Simulation summary

Calculations on ordered In0.75Al0.25N (I-42m, No. 121) with r2SCAN+rVV10 yield a calculated band-gap energy of 0.80 eV. With r2SCAN meta-GGA, we obtain for Hf3Te2Se4 (P31m, No. 157) (temperature: 300, carriers: electrons, doping: 19) a calculated E_gap with SO coupling of 0.13 eV. Calculations on AuAlSiTe4 (I-4, No. 82) with HSE06+D3 yield a formation energy of -0.22 eV per atom. With Boltzmann equation in PET-MAD, on a structure that the potential relaxed and DFT didn't, we obtain for MgZrN2 (R-3m, No. 166) (temperature: 300) an off-diagonal fraction κ_OD/κ_L at room temperature (phonon Boltzmann transport, MLFF) of 1.71 %, a relative weight of the four-phonon channel in the scattering of phonons that carry heat, from MLIP-based Boltzmann transport at room temperature of 7.5 %, a phonon mean free path at which the normalized cumulative κ_L reaches 0.5 (BTE with an MLFF, T = 300 K) of 34.2 nm, an a-axis lattice thermal conductivity at room temperature (BTE, machine-learned potential) of 18.47 W/mK, a lattice thermal conductivity κ_b at room temperature from BTE calculations with an ML potential of 18.47 W/mK and a κ_L,c(300 K) from MLIP + phonon BTE of 11.39 W/mK. Calculations on LaMg2TaN4 (P3_121, No. 152) (temperature: 300) with r2SCAN meta-GGA yield a κ_ph ∥ c (300 K, BTE, r2SCAN) of 3.26 W/mK. With strained cells' stresses (r2SCAN), we obtain for SrPt4As6 (R-3, No. 148) (temperature: 600, bands: hse06, carriers: electrons, doping: 19) a P-wave modulus (AMSET input) of 214 GPa. With r2SCAN+U, we obtain for FeTi2NbO8 (C2/m, No. 12) a max. atomic moment of 4.02 Bohr magnetons, a magnetic polarization J of 0.00 T and an energy by which FM order is favored over the best competing order of -8 meV per magnetic atom. Calculations on LiIn2S4(110) (Fd-3m, No. 227) with r2SCAN+rVV10 yield a work function φ of 6.21 eV. With r2SCANh, we obtain for CaBi2O4 (C2/c, No. 15) a formation energy of -1.85 eV per atom. With r2SCAN meta-GGA, we obtain for MnNiAs(331) (F-43m, No. 216) a surface formation energy of 1.45 J m⁻². Calculations on CsZnInAs2 (C2/m, No. 12) with HSE06+D3 yield a calculated direct gap E_g^dir of 1.02 eV, a crystallographic density D_x of 5.75 g/cm3 and an energy relative to competing phases of -28 meV atom⁻¹. With r2SCAN meta-GGA, we obtain for CrVO4-type vanadium(III) phosphate (Cmcm, No. 63) a net magnetic moment μ of 0.00 μB per atom. With Boltzmann equation in r2SCAN, we obtain for Li2LuYFe2H12 (P-4m2, No. 115) (temperature: 300) a lattice thermal conductivity (κ_xx + κ_yy + κ_zz)/3 at room temperature in r2SCAN of 4.18 W/mK, a smallest eigenvalue of the κ_L tensor at room temperature (r2SCAN-BTE) of 3.74 W/mK, a ratio of largest to smallest principal lattice thermal conductivity at room temperature from the phonon Boltzmann equation at the r²SCAN level of 1.18, a mean relative phonon linewidth at room temperature (r2SCAN) of 3.6 % and a Wigner coherence term as a fraction of the total lattice thermal conductivity at room temperature (r2SCAN, Boltzmann transport) of 5.00 %. With r2SCAN+rVV10, we obtain for Cd3SeS2 (Fdd2, No. 43) a K_0 of 60 GPa. Calculations on ZnBe4Te5 (I-4, No. 82) with r2SCAN+rVV10 yield a calculated direct gap E_g^dir of 2.87 eV. With r2SCAN meta-GGA, we obtain for Mg2Al3Si5 (P4/mmm, No. 123) a hyperbolic bandwidth of 0.13 eV, a chroma C* of 9, a CIELAB lightness of 88, an a* of 0.00, a b* color value (+ yellow, − blue) of -9 and a minimum principal-axis plasma energy ħω_p,min of 7.03 eV.